DFT results

Crystal & Space group & Method & Nearest neighbours (Hf–S) [Å] & Nearest neighbours (U–S) [Å] & Nearest neighbours (Rb–S) [Å] \\
\hline
Rb2UHfS6 & R-3m & r2SCAN+rVV10 & 2.48 & 2.53 & 3.57 \\